First-principles data

r2SCAN molecular dynamics gives the recoil ejection of HfBr2 from the surface of (-111) surface of monoclinic HfO2, originally clean, then Br-substituted (O replaced by 2 Br, 5.3 per nm²) (kick away from the surface along its normal, on HfBr2 as a whole, 3 Hf-Br and 1 Hf-O anchoring bonds, Hf 2.07 Å below the topmost atom, 1.31 nm² cell, 0 K) (remark: not checked against measurements) an estimated residual outward kinetic energy of HfBr3O after escape, for a recoil energy of 12.87 eV of 0.92 eV, an estimated residual outward kinetic energy of HfBr3O after escape, for a recoil energy of 14.33 eV of 1.66 eV, an estimated residual outward kinetic energy of HfBr3O after escape, for a recoil energy of 15.12 eV of 0.95 eV and an estimated residual outward kinetic energy of HfBr3O after escape, for a recoil energy of 15.95 eV of 1.61 eV.